formula, symmetry, case, expt., method, remark, E_form [eV per atom]
CaVSi, P4/nmm, -, -, DFT (PBE), doubtful: it includes the strain energy of another functional's geometry, -0.34
WTaHfC₃, C2/c, -, -, PET-MAD-S 1.6 (machine-learned potential), -, -0.57
BaPbTiSnO6, I-4, -, -, MACE-MPA-0+D3(BJ) (machine-learned potential), -, -2.48
Pt₃GeSi, Cmcm, -, -, DFT (PBE), -, -0.52
Zn₂HgSeTe₂, P3m1, -, -, PET-OMAD-S (machine-learned potential), -, -0.35
AlYGe, Cmcm, -, -, SCAN, doubtful: it includes the strain energy of another functional's geometry, -0.74
NbMoCN, P3m1, -, -, DFT (PBE), -, -0.60
PtLa₃, P6₃/mmc, -, -, DFT (r2SCAN), doubtful: it includes the strain energy of another functional's geometry, -0.45
ordered ScTa₀.₅Nb₀.₅O₄, C2, -, -, MACE-MPA-0 (machine-learned potential), -, -3.24
ScLaCO, R3m, -, -, MACE-MPA-0 (machine-learned potential), -, -1.67
ordered W₀.₅Mo₀.₅N, P3̄m1, -, -, PET-OMat-S (machine-learned potential), -, -0.38
ordered KCd₀.₅Zn₀.₅Bi, P6̄m2, -, -, PET-MAD-S 1.6 (machine-learned potential), -, -0.39
SnTiSe2Te2, P3m1, -, -, PET-OMat-S (machine-learned potential), doubtful: it includes the strain energy of another functional's geometry, -0.40
Bi₃SbSTe₅, P1, -, -, r²SCAN+D3(BJ), -, -0.25
SnGe₂Te₃, Immm, -, -, PET-OMat-S (machine-learned potential), -, -0.14
ordered Cd₀.₂Mg₀.₈S, P3m1, -, -, PET-OMat-S (machine-learned potential), -, -1.27
NbZr₂HfSi₄, Pmmm, -, -, PET-OMAD-S (machine-learned potential), -, -0.55
Sc2Ru3Co3C2, P-4m2, -, -, PET-OMat-S (machine-learned potential), -, -0.29
Mn₂ScLaO₆, P3̄m1, -, -, DFT (PBE), doubtful: it includes the strain energy of another functional's geometry, -2.55
Co₇Si₄, P6̄m2, ferromagnetic, -, DFT (r2SCAN), doubtful: it includes the strain energy of another functional's geometry, -0.24
Sb2GaP2As, Imm2, -, -, DFT (PBEsol), -, 0.03
LiInO, P4/mmm, -, -, WC, -, -1.19
Al₂NP, P4̄m2, -, -, RPBE, -, -0.71
RuTiCa₂O₆, P4/mmm, -, -, DFT (PBE), -, -2.43
Mg2SnSiN4, C2, -, -, MACE-MPA-0 (machine-learned potential), -, -0.77
ordered ReSe₁.₅Te₀.₅, P3m1, -, -, r²SCAN+rVV10, doubtful: it includes the strain energy of another functional's geometry, -0.03
TaNb3P4, C2, -, -, DFT (PBEsol), -, -1.09
InS, P6₃/mmc, NiAs-type before relaxation, InS (Pnnm): formation enthalpy -133.9 kJ/mol (298 K), PBE+D3(BJ), -, -0.49
Al₂GaP₃, Cmc2₁, "Cmc21 ordering, 56% unlike pairs", -, DFT (PBE), -, -0.56
ordered TaSi₀.₅Ge₀.₅, Pmmm, -, -, PET-OMat-S (machine-learned potential), -, -0.11
RuCaO₃, Imma, -, -, DFT (r2SCAN), doubtful, -2.05
TaLuCl₈, P2, -, -, PBE+D3(BJ), -, -1.76